DFT results

* 2H-WTe2 (P63/mmc), Re on W's site, in the growth that favours it most: r²SCAN+rVV10 with HSE06 band edges formation energy with Fermi level at valence band top (charge +1) 0.31 eV, formation energy with Fermi level at valence band top (charge -1) 2.31 eV
* krieselite (Al₂GeO₄F₂), v_Al defect, in the growth regime where the defect forms most readily: r²SCAN with HSE06 band edges formation energy with Fermi level at valence band top (charge +1) 7.53 eV, formation energy with Fermi level at valence band top (charge -2) 11.75 eV, formation energy with Fermi level at valence band top (charge -3) 15.69 eV